Computed values

r²SCAN predicts that NiPt2Zn (P4/mmm) has a largest site-resolved magnetic moment of 0.90 μ_B, a saturation magnetization of 0.26 T, an abs(P(EF)) of 38 % and an energy advantage of parallel spin alignment over the best alternative arrangement of 6 meV per magnetic atom.